Simulation summary

At the B2GP-PLYP-D3(BJ)//ωB97X-D3(BJ) level, the gas-phase dissociation Mo(CO)3 → Mo(CO)2 + CO (remark: not checked against measurements; a ground state's spin is unsure) shows a D_0 of 2.77 eV.